r2SCAN+rVV10+SOC gives Mg4Pt2GaSi [P-6m2] a volume of 17 Å³ per atom. HSE06 predicts that Zn6Cu2Ag2LuLa [#44] has a volume of 18 Å³ per atom. PBEsol gives SrAgIrGe2 [I-4m2] a volume of 20 Å³ per atom. BEEF-vdW predicts that AlGa3N3Sb [#8] ((001) in-plane biaxial strain of +2.4%) has a volume of 15 Å³ per atom. PET-OMat-S (machine-learned potential) predicts that wurtzite beryllium sulphide (pressurized to 4.5 GPa) has a volume of 14 Å³ per atom. EAM (force field) gives AlNi6Zr [#123] (pressurized to 8 GPa) a volume of 12 Å³ per atom. MACE-MPA-0 (machine-learned potential) predicts that SnInYSrO6 [#146] has a volume of 15 Å³ per atom. r2SCAN gives KHTe [#1] (remark: doubtful) a volume of 30 Å³ per atom. PET-OMat-S+D3(BJ) (machine-learned potential) gives AlPGeS [#156] a volume of 21 Å³ per atom. HSE06 gives TaNi2In [Fm-3m] a volume of 14 Å³ per atom. PBE0 predicts that SbAsN2O2 [#1] has a volume of 18 Å³ per atom. PBEsol predicts that Au3AgCa4P4 [#44] has a volume of 20 Å³ per atom.